Calculated properties

crystal	symmetry	functional	C44 [GPa]	C55 [GPa]	C66 [GPa]	C15 [GPa]	C25 [GPa]	C35 [GPa]
Y6N5F	C2/m	r²SCAN	110	111	106	-4.9	9.5	1.1